Calculations on Ni2B in I4/mcm (at 300 K) with r2SCAN (remark: metallic, and in good metals electrons carry most of the heat; the lattice part leaves out scattering by electrons, so may be too high) yield a Wiedemann–Franz electronic thermal conductivity at 300 K of 90 W/(m K), a lattice thermal conductivity along the a axis of 14 W/(m K), a b-direction phonon thermal conductivity k_ph of 14 W/(m K) and a c-axis phonon thermal conductivity k_ph of 15 W/(m K). Experiment gives Ni2B (I4/mcm) a thermal conductivity of 54.8 W/(m K) and a thermal conductivity of 0.55 W/(cm K) (290 K).